[optB86b-vdW] TaAg2Pt2 (space group Cm): ΔEf = -0.25 eV per atom
[r2SCAN] (10-10)-oriented Mn₂Co₃Ge surface (space group P-3m1), 10.4 Å thin film: density of states within about 0.2 eV of the Fermi energy = 0.521 states/eV per atom, near-EF spin polarization = 38.28 %, maximum site-projected spin moment = 3.871 Bohr magnetons
[r²SCAN+rVV10] AgNCO (space group P2₁/m), Ag-site As, 1 of 8 replaced: a = 3.216 Å, b = 6.196 Å, unit cell dimension c = 5.771 Å, avg. dopant–NN distance (2 neighbors) = 2.189 Å, change in average atomic volume = 2.514 %
[HSE06] Sc₃PtGa₂Al₃ (space group P-62m), neutral Sc-on-Ga antisite, 27-atom supercell, referenced to the pure elements (remark: doubtful: it includes the strain energy of another functional's geometry): defect formation energy = 4.13 eV
[r2SCAN] H2MnPCO6 (space group C2/m), Ge substituting for P, 1 in 4: net μ_spin per cell = 19 Bohr magnetons, maximum site-projected spin moment = 4.319 Bohr magnetons
[LDA] MgZn2Se2Te (space group Cm), (010) surface, 4.2 Å film: conduction band minimum below the vacuum level = 3.55 eV
[r²SCAN0] MnSn₄Te₅ (space group I4): maximum site-projected spin moment = 4.572 Bohr magnetons
[HSE06] Ir8In (space group I4/mmm): density of states within about 0.2 eV of the Fermi energy = 0.835 states/eV per atom
[TASK] SnGeS2Se2 (space group P3m1), neutral Se-on-Ge antisite, 24-atom cell: calculated widest band gap in the vicinity of the Fermi level = 0.922 eV, calculated energy gap between occupied and unoccupied states = 0.922 eV
[PBEsol] (1 1 0)-oriented Mn₂AlSi surface (space group P4/mmm), 6.1 Å thin film: magnetic moment per atom = 1.03 μB per atom
[mTASK] (1 0 1)-oriented YAuBi₂ surface (space group P4/nmm), 8.3 Å thin film: density of states within about 0.2 eV of the Fermi energy = 0.394 states/eV per atom
[r²SCAN+SOC] Hf2AgS4 (space group Fd-3m), Au substituting for Ag, 25% Au: density of states within about 0.4 eV of the Fermi energy = 0.366 states/eV per atom
[HSE06] (0 0 1)-oriented CoI₂O₆ surface (space group P2₁), 9.3 Å thin film: magnetic moment per atom = 0.33 μB per atom
[LDA] wurtzite-derived Zn₂PN₃, P-site Ni, 12.5% Ni-doped: net μ_spin per cell = 1 Bohr magnetons, maximum site-projected spin moment = 0.481 Bohr magnetons
[PBEsol] C54 RuAl₂, Ru-site Ca, 1 of 8 replaced (remark: doubtful): net μ_spin per cell = 0.154 Bohr magnetons, maximum site-projected spin moment = 0.015 Bohr magnetons
[LDA] (1 0 0)-oriented BaPtAuBi₂ surface (space group P2₁/m), 10.0 Å thin film: workfunction = 3.58 eV